crystal	symmetry	case	theory	result
GeTe (germanium telluride)	-	neutral Te antisite on the Ge site in a sheet, 36-atom cell	PBEsol	thickness d from the bottommost to the topmost atom 3.707 Å; average outward displacement of the defect's nearest neighbors 0.053 Å; displacement d_max of the most displaced host atom 0.169 Å
PtSe₂ (platinum diselenide)	-	neutral Pt antisite on the Se site in a sheet, 36-atom cell	PBEsol	thickness d from the bottommost to the topmost atom 2.669 Å; average outward displacement of the defect's nearest neighbors 0.007 Å; displacement d_max of the most displaced host atom 0.036 Å
Au1 H4 Li3 O4	Cm, No. 8	free-standing 2D crystal, 2 layers	PBE+D3(BJ)	thickness d from the bottommost to the topmost atom 9.704 Å; average spacing between adjacent layers 5.372 Å
CuTe (copper monotelluride)	-	Cl replacing Te in a sheet, 6.25% Cl	PBEsol	thickness d from the bottommost to the topmost atom 3.862 Å; mean distance between the dopant and its 4 nearest neighbours 2.462 Å; relative variation of the area per atom 0.476 %
GaSe (gallium selenide)	-	neutral Ga-site vacancy in a sheet, 36-atom cell	PBE	thickness d from the bottommost to the topmost atom 4.863 Å; average outward displacement of the defect's nearest neighbors -0.629 Å; displacement d_max of the most displaced host atom 1.203 Å
S1 Se5 Sn3	-	neutral Se-site vacancy (site 2 of 5) in a sheet, 27-atom cell	PBEsol	thickness d from the bottommost to the topmost atom 3.364 Å; average outward displacement of the defect's nearest neighbors 0.206 Å; displacement d_max of the most displaced host atom 0.254 Å
H2CdO2	P-3m1	sheet, 2 layers	r2SCAN+D3(BJ)	thickness d from the bottommost to the topmost atom 8.749 Å; average spacing between adjacent layers 4.597 Å
Nb1 S2 Se2 W1	-	As replacing Se (next to 2 Nb and 1 W) in a sheet, under +1.6% of biaxial strain in its plane, 12.5% As	PBE	thickness d from the bottommost to the topmost atom 3.405 Å; mean distance between the dopant and its 3 nearest neighbours 2.616 Å; relative variation of the area per atom 0.000 %
BaHCl (barium hydride chloride)	-	(100) slab, about 9 Å thick, with Ca for the outermost Ba	PBEsol	thickness d from the bottommost to the topmost atom 6.293 Å; first-neighbor distance from a substitutional site to the film's host atoms 2.188 Å
Hf1 S1 Se1	-	neutral S-site vacancy in a sheet, under +2.4% of biaxial strain in its plane, 36-atom cell	PBEsol	thickness d from the bottommost to the topmost atom 3.152 Å; average outward displacement of the defect's nearest neighbors 0.446 Å; displacement d_max of the most displaced host atom 0.448 Å
Ge1 Sb2 Se1 Te3	-	neutral Te antisite on the Se site in a sheet, 28-atom cell	PBEsol	thickness d from the bottommost to the topmost atom 10.87 Å; average outward displacement of the defect's nearest neighbors 0.087 Å; displacement d_max of the most displaced host atom 0.165 Å
Pt1 S2 Se2 Sn1	-	Bi replacing Se in a sheet, 12.5% Bi	PBEsol	thickness d from the bottommost to the topmost atom 3.288 Å; mean distance between the dopant and its 3 nearest neighbours 2.829 Å; relative variation of the area per atom 0.885 %
indium gallium sulfide (InGa₅S₆)	-	free-standing 2D crystal	PBEsol	thickness d from the bottommost to the topmost atom 4.704 Å; cell length a 6.250 Å; mean In–neighbor distance (4 nearest neighbors) 2.520 Å; mean Ga–neighbor distance (4 nearest neighbors) 2.368 Å
ordered AlSe₀.₅S₀.₅	-	neutral Al-site vacancy (next to 1 Al and 3 Se) in a sheet, 36-atom cell	PBEsol	thickness d from the bottommost to the topmost atom 5.029 Å; average outward displacement of the defect's nearest neighbors -0.715 Å; displacement d_max of the most displaced host atom 1.082 Å
tantalum tungsten sulfide (TaWS₄)	-	Cl replacing S (next to 1 Ta and 2 W) in a sheet, 6.25% Cl	PBE	thickness d from the bottommost to the topmost atom 3.202 Å; mean distance between the dopant and its 3 nearest neighbours 2.526 Å; relative variation of the area per atom -0.193 %
MnSb2F12	-	Sn substituting for Sb in a sheet, 16.7% Sn	r2SCAN	thickness d from the bottommost to the topmost atom 7.341 Å; mean distance between the dopant and its 6 nearest neighbours 1.992 Å; relative variation of the area per atom 0.152 %